DFT results

compound; space group; case; method; result
silver(II,III) oxide(0 1 0) surface; P2₁/c, monoclinic; 9.2 Å film; PBEsol; mean density of states in a window of roughly ±0.2 eV centred on EF 0.594 states/eV per atom
HfTa₅W₆(0 0 1) surface; Immm, orthorhombic; 13.7 Å film; HSE06; mean density of states in a window of roughly ±0.2 eV centred on EF 0.765 states/eV per atom
Pd₂AuAg₂In₂(1 1 0) surface; C2/m, monoclinic; 11.3 Å film; r²SCAN; mean density of states in a window of roughly ±0.2 eV centred on EF 0.339 states/eV per atom
SrMg₂AuGa; I4mm, tetragonal; -; LDA; mean density of states in a window of roughly ±0.2 eV centred on EF 0.638 states/eV per atom
NbNi₃(0001) surface; R3̄m, rhombohedral; 19.2 Å film; EV93; mean density of states in a window of roughly ±0.2 eV centred on EF 0.541 states/eV per atom
NiAgCu2; R3m; (11-20) surface, 5.3 Å film; HSE06; "mean density of states in a window of roughly ±0.2 eV centred on EF 0.267 states/eV per atom; largest atomic spin magnetic moment 1.025 Bohr magnetons"
VSn₂; -; (0001)-cut slab, about 7 Å thick; TASK; "mean density of states in a window of roughly ±0.2 eV centred on EF 0.541 states/eV per atom; DOS spin polarization near EF -5.21 %; largest atomic spin magnetic moment 2.855 Bohr magnetons"
Co₅Ge₃(101̄1) surface; P6₃/mcm, hexagonal; 7.4 Å film; PBEsol; "mean density of states in a window of roughly ±0.2 eV centred on EF 1.112 states/eV per atom; DOS spin polarization near EF -45.32 %; largest atomic spin magnetic moment 1.396 Bohr magnetons"
V₃B₃C(0 0 1) surface; Cmcm, orthorhombic; 4.4 Å film; HSEsol; mean density of states in a window of roughly ±0.2 eV centred on EF 0.340 states/eV per atom
Y₂Au(0 1 0) surface; Pnma, orthorhombic; 14.7 Å film; r²SCAN; mean density of states in a window of roughly ±0.2 eV centred on EF 1.001 states/eV per atom
Rb₄Hg₂O(0 1 0) surface; C2/m, monoclinic; 10.6 Å film; BEEF-vdW; mean density of states in a window of roughly ±0.2 eV centred on EF 0.586 states/eV per atom
Zr₂AuC(0 0 1) surface; Cmcm, orthorhombic; 7.0 Å film; HSE06; mean density of states in a window of roughly ±0.2 eV centred on EF 0.713 states/eV per atom